Computed values

r²SCAN predicts that V_N near the Al2SiO5/GaN(0001) interface (6.2 Å into the GaN from interface 2 (N-face (000-1) GaN against Al2SiO5), site bonded to 4 Ga) (remark: one site in one model; shallow levels aren't counted) has a lowest-energy charge state with the Fermi level at the GaN valence band edge of 1 e and a lowest-energy charge state with the Fermi level at the GaN CBM of 0.00 e.

LAK on r²SCAN geometries predicts that an In atom (bonded to 6 O; 3.64 Å from the defect) at an O vacancy with one H 4.0 Å away (charge +1; as H on metal; the missing O was bonded to 1 In and 2 Zn; the metals nearest to the vacant site are Zn at 1.8 Å, In at 2.2 Å, Zn at 2.3 Å, In at 2.8 Å and Ga at 3.1 Å) in InGaZnO4 quenched into the amorphous state at 270 K ps⁻¹ (remark: such values missed their lab check, which had only other elements; a learned potential made the glass; includes a lasting rearrangement of the glass; the sign means little, as η is near 1) has a C_Q(¹¹⁵In) of -171 MHz.